Simulation summary

formula	functional	interfacial energy σ [J m-2]
W in contact with SiGe(100)	r2SCAN	1.76
TiSi₂ in contact with AlP(001)	r2SCAN	1.36
Sr in contact with GaP(110)	r2SCAN	-1.52
Na in contact with InGaAs₂(001)	r2SCAN	-0.749